Simulation summary

We ran DFT-LDA on a neutral Sn vacancy (VSn) (site 1 of 2) in trigonal Sn2ReMoS8 [P3m1] (36-atom cell, from the pure elements) (remark: doubtful: it includes the strain energy of another functional's geometry) and found that its energy of formation is 3.1 eV.
We ran MACE-MPA-0+D3(BJ) (machine-learned potential) on neutral Zr on the Ti site (ZrTi) (site 2 of 2) in monoclinic Ti2ZrHfO8 [P2] (24-atom cell, from the pure elements) and found that its energy of formation is -1.1 eV.
When neutral B on the Re site (BRe) in hexagonal ReB2 [P63/mmc] (54-atom cell, Re-rich) is calculated with DFT (r2SCAN), the energy of formation is 6.7 eV.
When neutral In on the Ga site (InGa) (site 2 of 2) in hexagonal Ga2InP3 [P63mc] (36-atom cell, from the pure elements) is calculated with DFT (r2SCAN), the energy of formation is 0.3 eV.